Simulation summary

formula, case, theory, remark, result
"near-interfacial V_O in an amorphous ZrO2/SiO2 bilayer, both layers amorphous", "mixed Si/Zr coordination (1 Si, 2 Zr), 0.6 Å inside a-ZrO2 from interface 2", r2SCAN, one site in one model; one charge is only metastable; the defect moves or rebonds away from this site; a nearby site is lower; a lower state of another sort isn't counted; a lower structure may be missing; the same calculation in HSE06 missed its lab check, +2/+1 trap level above the valence band edge of amorphous ZrO2 5.47 eV
zirconium substituting for aluminum near the interface of amorphous ZrO2 on amorphous Al2O3, "within a-Al2O3, 1.0 Å beyond interface 1, first shell of 5 O", HISS, one site in one model; a metastable level in HSE06; not converged with the cell's size; the same calculation in HSE06 missed its lab check, 0/-1 trap level above the valence band edge of amorphous ZrO2 5.11 eV